DFT results

crystal & space group & functional & magnetic moment [μ_B/atom] \\
\hline
U$_{2}$Ru$_{2}$Sn & No. 127 & DFT-PBEsol & 0.00 \\
NaU$_{2}$O$_{2}$Br$_{6}$ & No. 71 & r2SCAN+rVV10 & 0.00 \\